Simulation summary

1. Nb$_{5}$VIn$_{2}$ (I4/mmm, tetragonal): r²SCAN+SOC average DOS within approximately ±0.2 eV of the Fermi level 0.556 states/eV per atom
2. MgAgZn$_{2}$Se$_{4}$ (I$\bar{4}$2m, tetragonal): MS0 (remark: doubtful: the average over energy may be far from the value at the Fermi level itself, and can even change the other way) average DOS within approximately ±0.2 eV of the Fermi level 0.588 states/eV per atom
3. Zr$_{3}$Cd$_{3}$Cu$_{2}$ (P$\bar{6}$2m, hexagonal): PBEsol average DOS within approximately ±0.2 eV of the Fermi level 0.868 states/eV per atom, arithmetic mean of the Voigt and Reuss shear moduli 25.58 GPa, Young's modulus (Voigt–Reuss–Hill average) 71.00 GPa, stiffness matrix element C11 140.4 GPa, stiffness matrix element C12 98.66 GPa, stiffness matrix element C13 93.44 GPa
4. InGa$_{3}$PBi$_{3}$ (Pmm2, orthorhombic): PBEsol average DOS within approximately ±0.2 eV of the Fermi level 0.158 states/eV per atom, arithmetic mean of the Voigt and Reuss shear moduli 18.63 GPa, Young's modulus (Voigt–Reuss–Hill average) 49.25 GPa, Voigt-Reuss-Hill Poisson ratio ν$_{VRH}$ 0.322, polycrystalline longitudinal sound velocity 3.224 km s⁻¹, v$_{t}$ (polycrystal) 1.652 km s⁻¹
5. AuInSb (R$\bar{3}$m, rhombohedral): HSE06 average DOS within approximately ±0.2 eV of the Fermi level 0.341 states/eV per atom
6. Ti2Zr4B3C (C2): HSE06 average DOS within approximately ±0.2 eV of the Fermi level 0.345 states/eV per atom
7. HfW3 (P4/mmm): r2SCAN average DOS within approximately ±0.2 eV of the Fermi level 0.803 states/eV per atom, ⟨v$_{F}$⟩ 5.827 10⁵ m/s, Drude ħω_p (rms average over x, y and z) 7.402 eV, bare in-plane plasma frequency ω$_{p}$,ab 7.476 eV, Drude ħω_p (c-axis component) 7.252 eV, (ρλ)_avg over directions 6.609 10⁻¹⁶ Ω m²
8. TaMoN (P4/nmm, tetragonal): vdW-DF2 average DOS within approximately ±0.2 eV of the Fermi level 0.298 states/eV per atom
9. SrHfPd$_{2}$ (P4/mmm, tetragonal): OFR2 average DOS within approximately ±0.2 eV of the Fermi level 0.593 states/eV per atom, ⟨v$_{F}$⟩ 4.594 10⁵ m/s
10. CoNiGeSi (Pmn2$_{1}$, orthorhombic), on the lattice of IrNiGeSi: HSE03+SOC (remark: doubtful) average DOS within approximately ±0.2 eV of the Fermi level 0.154 states/eV per atom
11. PtNi$_{2}$Ga (P4/mmm, tetragonal): LDA average DOS within approximately ±0.2 eV of the Fermi level 0.991 states/eV per atom, ⟨v$_{F}$⟩ 2.448 10⁵ m/s, DOS spin polarization near E$_{F}$ -21.26 %, largest local magnetic moment (spin contribution) 0.248 μ_B
12. ScZnGaAl (Pmmm, orthorhombic): r2SCAN average DOS within approximately ±0.2 eV of the Fermi level 0.280 states/eV per atom, ⟨v$_{F}$⟩ 8.132 10⁵ m/s
13. Sc$_{3}$N$_{2}$S (Immm, orthorhombic): SOGGA11 average DOS within approximately ±0.2 eV of the Fermi level 0.228 states/eV per atom
14. ZrCuIn$_{2}$ (P4/mmm, tetragonal), on the lattice of ZrAgIn2: r2SCAN average DOS within approximately ±0.2 eV of the Fermi level 0.368 states/eV per atom, ⟨v$_{F}$⟩ 5.946 10⁵ m/s
15. Sc2CuAl3 (Cm), on the lattice of Y2CuAl3: r2SCAN average DOS within approximately ±0.2 eV of the Fermi level 0.667 states/eV per atom, Drude ħω_p (rms average over x, y and z) 3.623 eV, (ρλ)_avg over directions 14.75 10⁻¹⁶ Ω m²
16. V$_{2}$Mo (I4/mmm, tetragonal): optB88-vdW average DOS within approximately ±0.2 eV of the Fermi level 1.179 states/eV per atom, ⟨v$_{F}$⟩ 4.037 10⁵ m/s
17. MnCu8 (I4/mmm), on the lattice of MnPt8: HSE06 average DOS within approximately ±0.2 eV of the Fermi level 0.296 states/eV per atom, DOS spin polarization near E$_{F}$ -5.13 %, largest local magnetic moment (spin contribution) 4.622 μ_B
18. Ti$_{4}$MoWC$_{4}$ (Pm, monoclinic), +1.5% biaxial strain in the (001) plane, other dimensions held: PBEsol average DOS within approximately ±0.2 eV of the Fermi level 0.422 states/eV per atom, E$_{strain}$ 8.720 meV atom⁻¹, mean in-plane normal stress in the tension-positive convention 7.799 GPa
19. Ag$_{2}$LaCu (F$\bar{4}$3m, cubic): HSE06 average DOS within approximately ±0.2 eV of the Fermi level 0.503 states/eV per atom, ⟨v$_{F}$⟩ 5.527 10⁵ m/s
20. IrAl$_{7}$ (Cmmm, orthorhombic): PBEsol average DOS within approximately ±0.2 eV of the Fermi level 0.326 states/eV per atom
21. ZrTiN$_{2}$ (P$\bar{3}$m1, trigonal): r²SCAN+D3(BJ) average DOS within approximately ±0.2 eV of the Fermi level 0.336 states/eV per atom
22. Sc$_{2}$Ni$_{2}$Si (Immm, orthorhombic), -2.25% biaxial strain in the (001) plane: vdW-DF2 average DOS within approximately ±0.2 eV of the Fermi level 0.891 states/eV per atom, E$_{strain}$ 11.73 meV atom⁻¹, mean in-plane normal stress in the tension-positive convention -4.974 GPa
23. TaTi$_{3}$C$_{2}$N$_{2}$ (P4/mmm, tetragonal), on the lattice of HfTi3C2N2: MN15-L average DOS within approximately ±0.2 eV of the Fermi level 0.334 states/eV per atom
24. Ti$_{3}$TaIn$_{2}$ (P4/mmm, tetragonal), at 2.5 GPa: LDA (VWN) average DOS within approximately ±0.2 eV of the Fermi level 0.730 states/eV per atom
25. ZrTaRu2 (P4/mmm): optB88-vdW average DOS within approximately ±0.2 eV of the Fermi level 0.875 states/eV per atom, ⟨v$_{F}$⟩ 3.231 10⁵ m/s
26. PdGa$_{5}$ (P$\bar{6}$2m, hexagonal): BEEF-vdW (remark: doubtful) average DOS within approximately ±0.2 eV of the Fermi level 0.360 states/eV per atom
27. TaAl$_{2}$ (Pmmn, orthorhombic): r²SCAN+rVV10 average DOS within approximately ±0.2 eV of the Fermi level 0.481 states/eV per atom
28. NiCu$_{2}$In$_{4}$ (R$\bar{3}$m, rhombohedral): MS1 average DOS within approximately ±0.2 eV of the Fermi level 0.421 states/eV per atom
29. Zr3SiSe (Cmcm): HSE06 average DOS within approximately ±0.2 eV of the Fermi level 0.297 states/eV per atom
30. Rh (Fm-3m): HSE06 average DOS within approximately ±0.2 eV of the Fermi level 0.847 states/eV per atom, ⟨v$_{F}$⟩ 8.701 10⁵ m/s
31. cubic Mn$_{2}$FeGa, -3% biaxial strain in the (001) plane, other dimensions held: HSE12 average DOS within approximately ±0.2 eV of the Fermi level 0.302 states/eV per atom, DOS spin polarization near E$_{F}$ -35.91 %, largest local magnetic moment (spin contribution) 4.368 μ_B
32. niobium subcarbide (Pnnm, orthorhombic): r²SCAN+D3(BJ)+SOC average DOS within approximately ±0.2 eV of the Fermi level 0.391 states/eV per atom